crystal, space group, system, theory, Bader charge on Ce for defect charge state q = +2 [e], Bader charge on Ce for defect charge state q = 0 [e], Bader charge on Ce for defect charge state q = -1 [e]
tetragonal zirconium(IV) silicate, I4₁/amd, Ce atom occupying a Si lattice site (Ce_Si), r²SCAN, 2.32, 2.31, 2.05